Simulation summary

trigonal V2N (P-31m, No. 162), Ir atom occupying a N lattice site (Ir_N), most favorable crystallographically distinct site by optB86b-vdW on r2SCAN geometries (remark: not checked against measurements) => defect formation energy of dissolved Ir, chemical potentials set by bulk Ir and N2 6.40 eV
amorphous hydrogenated silicon carbonitride (a-SiCN:H) containing 21 at.% hydrogen (Si46N32C26H28 model), reaction Si-H + HBr → Si-Br + H2 of one molecule with one Si-H bond, at one 1.49 Å bond picked for a low transition state, with the attacked Si bonded to H at 1.49, N at 1.77, C at 2.01 and C at 2.08 Å, and the leaving H to 1 Si by r2SCAN+rVV10 (remark: this method missed its lab check on reaction energies; the glass is a bond-switching model; this glass's gap and easiest reactions may be those of defects; the molecule splits at another bond first) => ΔrG at 25 °C and gas partial pressures of 1 bar each, with the by-product released as a gas -0.71 eV, ΔrG at 400 °C and gas partial pressures of 1 bar each, with the by-product released as a gas -0.61 eV, ΔrG at 900 °C and gas partial pressures of 1 bar each, with the by-product released as a gas -0.51 eV
SiH2 on Ru/Si-terminated RuSi(110) (CsCl type) with 14.4 Si/nm² precoverage, lateral cell area: 0.97 nm² by RPBE//rev-vdW-DF2 (remark: the same calculation in rev-vdW-DF2 missed its lab check on clean surfaces; the surface itself rearranges) => E_form using SiH4 gas and H2 gas as references 0.11 eV, ΔE_ads relative to the clean surface (positive = weaker adsorption) 0.51 eV
first transition state in the aqueous oxidation of the Si-H bond of Si-H on the dimer of a nine-atom cage cut from Si(100) and capped with H (a cluster model of silicon) by ClO⁻, 3 further explicit waters, etchant at 1 mol/L, multistep oxidation; at this point: Si-O forms by ωB97M-V/SMD//B3LYP-D4 => WBI of the Si–H bond to the leaving group 0.93, IAO charge on the central Si atom 0.22 e, charge of the departing H atom in the intrinsic atomic orbital basis -0.11 e, Si-O WBO (bond being formed) 0.17
amorphous In-Zn-O with In:Zn = 2:1, Zn atom (bonded to 4 O at 1.98 to 2.12 Å), pristine structure from quench run 6 by HSE06 on r2SCAN geometries (remark: such values missed their lab check; a learned potential made the glass) => zinc-67 quadrupolar coupling C_Q -17.9 MHz
cyclo[C(CCH2)CHCHCHCH]* on Co/Si-terminated CoSi2(110) by rev-vdW-DF2 (remark: this method missed its lab check on binding energies) => adsorption free energy in the harmonic approximation at 200 °C and 10 Pa -1.42 eV, adsorption free energy in the harmonic approximation at 300 °C and 10 Pa -1.09 eV, adsorption free energy in the harmonic approximation at 400 °C and 10 Pa -0.77 eV
cubic Y2O3 (Ia-3), Hf on Y's site next to interstitial H, charge +1, spin 1/2, on the Y site with 6 O at a mean 2.28 Å, about C1 symmetry, nucleus: O with 4 Y at 2.24 to 2.33 Å and 1 H at 2.52 Å, 2.52 Å from the atom with the most spin by HSE (remark: this charge is never the stable one) => p-orbital spin population in the atom's PAW sphere 0.045 electrons
amorphous In-Zn-O with In:Zn = 1:5, O atom (bonded to 4 Zn; 3.26 Å from the defect) at an O vacancy holding one H (charge +1; as H on metal; the missing O was bonded to 4 Zn; nearest metals Zn at 1.9 Å, Zn at 1.9 Å, Zn at 2.1 Å, Zn at 2.6 Å and Zn at 3.2 Å) by HSE06 on r2SCAN geometries (remark: such values missed their lab check; a learned potential made the glass; the sign means little, as η is near 1) => NQCC C_Q for ¹⁷O 2.68 MHz
amorphous In-Zn-O with In:Zn = 5:1, O atom (bonded to 2 In and 1 Zn; 3.52 Å from the defect) at an O vacancy (charge +2; the missing O was bonded to 3 In and 1 Zn; nearest metals Zn at 1.3 Å, In at 2.3 Å, In at 2.4 Å, In at 2.9 Å and Zn at 3.2 Å) by LAK on r2SCAN geometries (remark: such values missed their lab check; a learned potential made the glass; includes a lasting rearrangement of the glass) => NQCC C_Q for ¹⁷O -3.89 MHz
bare Rh(111), surface Rh atom (bonded to 9 Rh, and to C of the adsorbate; level with the adsorbate-free surface's top heavy atom; one of 3 alike) beside the adsorbed product of the step Pt(MeCp)Me3 → Pt(MeCp)Me2* + Me*, coverage 1.01 per nm² by r2SCAN+rVV10 (remark: the product may have lower forms) => Rh-Rh bond length (min) 2.65 Å, largest bonded Rh–Rh distance 2.72 Å, surface–adsorbate Rh–C bond length 2.26 Å
interstitial H atom close to the interface between SiO2 and Si(001) (model no. 2), 3.9 Å into the amorphous SiO2 from interface 1, bonded to 1 H at charge +1, bonded to 1 H at charge -1, Fermi level at the VBM of Si, against H2 molecules by HISS (remark: one site in one model; its rebonding leaves an atom further out short of a bond; the defect moves or rebonds away from this site; not checked against measurements) => E_form(q = +1) -0.53 eV, E_form(q = 0) -0.19 eV, E_form(q = -1) 1.02 eV
hexagonal Ru (P63/mmc, No. 194), Ar bound to a monovacancy, Ar adjacent to 12 Ru, incl. vacancy formation, μ_Ar from Ar(g) by r²SCAN (remark: not checked against measurements) => dissolution energy neglecting zero-point vibrations 8.88 eV, dissolution energy including zero-point vibrational energy 8.90 eV
pristine AlN(10-10), ordered monolayer of the carboxylic acid C12H25NO2 (R-COOH → RCOO* + H*, R = 11-aminoundecyl, H* on a surface anion), 2.59 molecules/nm², 2 per cell by rev-vdW-DF2 (remark: this kind of calculation missed its lab check) => height of the monolayer's topmost atom above that of the uncoated surface, excluding hydrogen atoms 9.4 Å
splitting of SiI2N(CH3)2* into N(CH3)2* and SiI2* on the Mo5Si3(110) surface with silicon as the outermost layer by harmonic transition-state theory on optB88-vdW//rev-vdW-DF2 (remark: the same calculation in rev-vdW-DF2 missed its lab check on barriers) => log10(kf/s⁻¹) at 200 °C 8.5, log10(kf/s⁻¹) at 300 °C 9.4, log10(kf/s⁻¹) at 400 °C 10.1, 300 °C reverse rate constant per site at unit coverages, log10(k/s⁻¹) 2.6
elementary step CHOH* → CH* + OH* over Al/Cu-terminated η2-CuAl(001) with lattice axes ordered b < c < a by harmonic transition-state theory on r2SCAN+rVV10//rev-vdW-DF2 (remark: the same calculation in rev-vdW-DF2 missed its lab check on barriers) => log10(kf/s⁻¹) at 200 °C 11.1, log10(kf/s⁻¹) at 300 °C 11.5, log10(kf/s⁻¹) at 400 °C 11.8, 300 °C reverse rate constant per site at unit coverages, log10(k/s⁻¹) -3.6
the aqueous conversion of [Ce(C3H2O4)(OH)(H2O)4]⁺ (distorted pentagonal bipyramidal, singlet, ligand bound by 2 carboxyl O) to [CeO(C3H3O4)(H2O)5]⁺ (pentagonal bipyramidal, singlet, ligand bound by 1 carboxyl O, protonated at carboxyl O), balanced by liquid water; ligand, in any protonation state: malonate by PBE0-D3(BJ)/SMD//B3LYP-D4 with no outer waters (remark: not checked against measurements) => standard free energy change ΔG° at 25 °C 14.6 kJ mol⁻¹